r2SCAN meta-GGA run on cubic perovskite CsCdF3 (space group Pm-3m), +2.4% uniaxial strain along [001] finished: calculated band gap = 4.0 eV
PBE+D3(BJ) run on vanadium(IV) selenide (space group P-3m1) (remark: doubtful) finished: net moment = 0.1 μB/atom
r2SCAN meta-GGA run on ZrPtS2Se2, atomically thin sheet, uniaxial strain ε_xx = +3%, x ∥ shortest lattice vector finished: transverse strain in the plane = -0.751 %
GFN1-xTB (tight binding) run on SnSi3CGe3 (space group Cm) finished: shear modulus (Hill average) = 40.68 GPa, Young's modulus (Hill average) = 106.8 GPa, Poisson's ratio (Hill average) = 0.312, Vickers hardness (empirical estimate) = 6.143 GPa, longitudinal speed of sound in a polycrystal = 5.775 km/s, transverse speed of sound in a polycrystal = 3.019 km/s
PW91 run on GaGeSbSe4 (space group I-4m2), 3 GPa finished: density of states within about 0.2 eV of the Fermi level = 0.277 states/eV per atom
PET-OMat-S+D3(BJ) (machine-learned potential) run on defect chalcopyrite ZnGa2Se4 (space group I-4), +1% biaxial strain in the (001) plane finished: volume = 24 Å³/atom
DFT (PBEsol) run on Cs2PNO6 (space group Pm), ε_biax = -1% in the (100) plane finished: energy relative to the unstrained cell = 0.213 meV/atom, mean in-plane stress, positive in tension = -0.110 GPa
GLLB-SC run on NaInS2 (space group R-3m), +1.2% biaxial strain in the (0001) plane finished: calculated band gap = 3.5 eV; vs measured: unstrained NaInS2 (R-3m): band gap = 2.3 eV
HSE06 hybrid DFT run on MnFeI4, sheet (remark: not the ground state) finished: largest spin moment on one atom = 4.564 μB
DFT (PBEsol) run on ordered Zr0.5Ti0.5N (space group C2/m) finished: shortest distance from Ti to another atom = 2.119 Å
DFT-LDA run on Sc4GeAlC2 (space group P-6m2), +3% uniaxial deformation along [0001] finished: density of states within about 0.2 eV of the Fermi level = 0.491 states/eV per atom
DFT (PBEsol) run on Ni2PI (space group P3m1) finished: energy of formation = -0.1 eV/atom
PET-OMat-S (machine-learned potential) run on ordered Cd0.5Hg0.5S0.5Se0.5 (space group P3m1) finished: elastic constant C44 = 13.05 GPa, Poisson's ratio (Hill average) = 0.356, longitudinal speed of sound in a polycrystal = 3.280 km/s, transverse speed of sound in a polycrystal = 1.551 km/s, elastic Debye temperature = 170.2 K
DFT (PBE) run on MgCd2Zn3O6 (space group C222) finished: mean electron mass = 0.12 m_e
DFT (PBE) run on Sr2TiCrO6 (space group P4/mmm), ε_biax = -1.5% in the (001) plane finished: density of states within about 0.2 eV of the Fermi level = 0.292 states/eV per atom, spin polarisation near the Fermi level = 98.83 %, largest spin moment on one atom = 1.844 μB, energy relative to the unstrained cell = 5.901 meV/atom, mean in-plane stress, positive in tension = -5.436 GPa
DFT (PBE) run on In4GaAl2As7 (space group R3m) finished: calculated band gap = 0.0 eV
DFT (PBEsol) run on TaW2Mo2C5 (space group P3m1), P3m1 ordered phase, 17% dissimilar pairs finished: volume = 10 Å³/atom
SCAN run on ZrCu2Au (space group Fm-3m) finished: volume = 15 Å³/atom
DFT (PBE) run on rock-salt lead(II) telluride, +0.5% uniaxial deformation along [001] finished: energy relative to the unstrained cell = 0.278 meV/atom, uniaxial stress, positive in tension = 0.518 GPa
PET-OMAD-S (machine-learned potential) run on CaGaAl2As (space group P3m1), -1% uniaxial strain along [0001] finished: energy relative to the unstrained cell = 0.408 meV/atom, uniaxial stress, positive in tension = -0.605 GPa
MACE-MPA-0 (machine-learned potential) run on ordered Mg0.5Zn0.5O (space group R3m), ε_biax = +1.5% in the (0001) plane, all other strains zero (remark: without LO-TO splitting) finished: top optical phonon = 495 cm-1
DFT (PBEsol) run on Mg5Zn2O7 (space group C2/m) finished: hole mass (harmonic mean over directions) = 2.149 m_e
r2SCAN meta-GGA run on gallium(II) telluride, atomically thin sheet finished: ionization energy = 5.5 eV
GFN1-xTB (tight binding) run on 2H graphite (carbon), ε_biax = +2% in the (0001) plane finished: lowest optical phonon at the zone centre (negative if imaginary) = 10.02 cm⁻¹